Calculated properties

With r²SCAN on r²SCAN+rVV10 geometries, we obtain for a C atom (bonded to H and 2 C) of intact adsorbed acetylacetone (enol) on clean m-HfO2(001) (θ = 0.95 nm⁻²) (remark: the surface is metastable, as it has a lower form; at best metastable, as a reacted form is lower; a bond of the surface opens) a Bader charge of C (ground state) of 0.12 e, a Bader charge of C (with the core hole, counting its charge) of -1.24 e and an adsorbate's gain of Bader electrons with the core hole (which overstates the charge transfer) of 0.21.

With r²SCAN on r²SCAN+rVV10 geometries, we obtain for a C atom (in a molecule with no bond to the surface; bonded to O and W; one of 6 alike) of intact adsorbed W(CO)6 on non-crystalline SiO2 carrying 4.1 OH per nm² of surface (θ = 0.69 nm⁻²) (remark: one small patch, and a learned potential made the glass; the surface is metastable, as it has a lower form) a Bader charge of C (ground state) of 0.89 e, a Bader charge of C (with the core hole, counting its charge) of 0.35 e, an adsorbate's gain of Bader electrons with the core hole (which overstates the charge transfer) of 0.04 and a range of the initial-state C 1s shifts over the like atoms (highest less lowest) of 0.38 eV.

With r²SCAN on r²SCAN+rVV10 geometries, we obtain for a C atom (in C4H10AlO; bonded to 3 H and Al) of reacted AlMe2(OiPr) (split into C4H10AlO (on Mo) and CH3 (on Mo)) on pristine Mo(110) (θ = 0.89 nm⁻²) (remark: other products may be lower) a Bader charge of C (ground state) of -0.70 e.

Calculations on a C atom (bonded to 3 H and Al, and to Ru of the surface; one of 2 alike) of intact adsorbed AlMe2(OiPr) on bare Ru(0001) (coverage 0.99 per nm²) with r²SCAN on r²SCAN+rVV10 geometries (remark: at best metastable, as a reacted form is lower) yield a Bader charge of C (ground state) of -0.75 e, a Bader charge of C (with the core hole, counting its charge) of -1.39 e and an adsorbate's gain of Bader electrons with the core hole (which overstates the charge transfer) of 0.53.

Calculations on a C atom (bonded to H and 2 C, and to Ti of the surface) of intact adsorbed CoCp(CO)2 on bare TiN (100) substrate (θ = 0.86 nm⁻²) with r²SCAN on r²SCAN+rVV10 geometries (remark: partly dissociated, with a bond stretched by over 18%) yield a Bader charge of C (ground state) of -0.28 e, a Bader charge of C (with the core hole, counting its charge) of -1.26 e and an adsorbate's gain of Bader electrons with the core hole (which overstates the charge transfer) of 0.64.

With r²SCAN on r²SCAN+rVV10 geometries, we obtain for a C atom (bonded to H and 3 F) of intact adsorbed CHF3 on amorphous Al2O3 with a surface fluorine density of 7.2 nm⁻² (θ = 0.90 nm⁻²) (remark: one small patch, and a learned potential made the glass; the surface is metastable, as it has a lower form; less sure, as electrons probably drifted into a level that the hole pulls down) a Bader charge of C (with the core hole, counting its charge) of 0.87 e and an adsorbate's gain of Bader electrons with the core hole (which overstates the charge transfer) of 0.13.